Computed values

Cd₃Zn₄SSe₆ in Cm, +1.5% uniaxial strain parallel to [010] by HSE06 => computed band gap 1.95 eV
Fe₃AlInSi₃ in P1̄, ε_biax = +1% in the (001) plane by PBEsol0 (remark: doubtful) => computed band gap 1.54 eV
BaCaMg₄P₄ in Cmme by r2SCAN => computed band gap 1.01 eV
L12 AuCu3 in Pm-3m, +2.4% shear strain between [001] and [110] by r2SCAN => computed band gap 0.00 eV; vs experiment: unstrained AuCu3 (Pm-3m): band gap = 0 eV (a metal, no gap)
Nb3Ru5Ni4 in Pmmm, -3% biaxial strain in the (100) plane by WC => computed band gap 0.00 eV
Hg₃TeSe₂ in Cmc2₁, -1% uniaxial strain parallel to [001] by r2SCAN => computed band gap 0.00 eV
Sc₆As₄TeS in C2/m by HSE06 => computed band gap 0.00 eV
SrPd₅Ga₂ in Immm, ε_biax = -2.4% in the (100) plane by r2SCAN+D3(BJ) => computed band gap 0.00 eV